First-principles data

With HISS, we obtain for a Si dangling bond (backed by three O) with As in place of the Si near the interface of SiO2 on Si(001) (3.1 Å into the amorphous SiO2 from interface 1) (remark: one site in one model; not checked against measurements) a passivation reaction energy (negative if exothermic) exchanging atoms with grey As and Si (Fermi level at mid-gap of Si) of 1.80 eV.